Computed values

monoclinic TiIr3O8 (C2/m, monoclinic), at a pressure of 5 GPa | vdW-DF | computed band-gap energy: 0.00 eV
orthorhombic MoV (Cmmm, orthorhombic) | PBE | calculated density: 8.347 g/cm3 | ⟨dNN⟩: 2.633 Å | unit cell dimension a: 3.090 Å | length of lattice vector b: 4.436 Å | length of lattice vector c: 4.264 Å | average distance from the Mo site to its 8 nearest neighbors: 2.668 Å
half-Heusler TaFeSb (F-43m) | MS2 | conduction-band effective mass: 0.34 m₀
ScInN2 (P3m1), +3.6% biaxial strain in the (0001) plane | MACE-MPA-0 (machine-learned potential) | E_strained − E_unstrained: 20.43 meV/atom | mean in-plane stress σ∥ (positive = tensile): 4.625 GPa